DFT results

* zinc-blende PbTe [F-43m]: hybrid DFT (HSE06) calculated energy band gap 0.98 eV; vs lab value: PbTe (phase not stated): band gap = 0.3 eV (300 K, direct, at L point)
* Cu4AgIn [Cmmm]: DFT-PBEsol mean atomic volume 13.7 Å^3/atom